Computed values

When diffusion of the Si self-interstitial along the (131) twin boundary in C54 TiSi2 (lattice parameters labelled so that a < b < c) is calculated with r²SCAN (remark: not checked against measurements), the E_segr vs the same defect in bulk TiSi2 (<0 = bound) is -0.17 eV.